Simulation summary

formula & symmetry & system & method & remark & result \\
\hline
AgAu$_2$PSe$_4$ & I$\bar{4}$2m, tetragonal & - & vdW-DF3-opt1 & - & formation energy from the elements 0.07 eV per atom \\
Cu$_2$HfTe$_3$ & P2$_1$/m, monoclinic & - & HSE06+D3(BJ) & - & calculated VBM–CBM gap 0.31 eV \\
α-CF$_4$ & - & - & HSE06+BSE & - & binding energy E$_{bind}$ of the lowest momentum-direct exciton 3.400 eV; lowest bright exciton energy 9.604 eV; refractive index at 589 nm including excitonic effects 1.340 \\
ordered In$_{0.25}$Ga$_{0.75}$As$_{0.25}$Sb$_{0.75}$ & Amm2, orthorhombic & - & GGA-PBEsol & without LO-TO splitting & highest optical phonon frequency at Γ 229 1/cm \\
PbZn$_5$Te$_6$ & P3m1, trigonal & - & r²SCAN & - & electron effective mass 0.68 m0 \\
HfPd$_2$In & P4/mmm, tetragonal & +1.6% biaxial strain in the (001) plane & r2SCAN+SOC & - & N(E) within ~0.2 eV of E$_F$ 0.500 states/eV per atom; average band velocity magnitude at E$_F$ 4.011 10⁵ m/s; strain energy E$_s$ 5.321 meV per atom; avg. in-plane stress (+ = tension) 2.956 GPa \\
ordered ScHf$_{0.5}$Zr$_{1.5}$Zn$_3$ & I4mm, tetragonal & +2% biaxial strain in the (001) plane & HSE & - & N(E) within ~0.4 eV of E$_F$ 0.504 states/eV per atom \\
MgAg$_6$Al & P4/mmm, tetragonal & - & GAM & - & N(E) within ~0.2 eV of E$_F$ 0.278 states/eV per atom \\
Hf$_4$CrN$_4$ & I4/m, tetragonal & - & HSE & - & calculated VBM–CBM gap 0.00 eV \\
PbZnTe$_2$ & P3m1, trigonal & - & HSE & - & calculated lowest direct bandgap 1.609 eV \\
Ta$_2$RuGe$_2$ & P4/mbm, tetragonal & - & BEEF-vdW & - & volume 16.3 Å^3/atom \\
Ti2Mo3 & C2/m & - & DFT-LDA & - & N(E) within ~0.2 eV of E$_F$ 1.069 states/eV per atom \\